Computed values

Within CHGNet 0.3.0 (machine-learned potential), ZnMn2Se4 (space group Fd-3m, cubic) ((001)-plane biaxial strain: -1.5%) is found to have an energy relative to the unstrained cell of 0.938 meV/atom and a mean in-plane stress, positive in tension of -0.432 GPa.

Na3BiO4 (space group Cmmm, orthorhombic) ((001)-plane biaxial strain: -0.8%) was studied in PET-OMat-S (machine-learned potential), where its energy relative to the unstrained cell equals 0.696 meV/atom and its mean in-plane stress, positive in tension equals -1.006 GPa.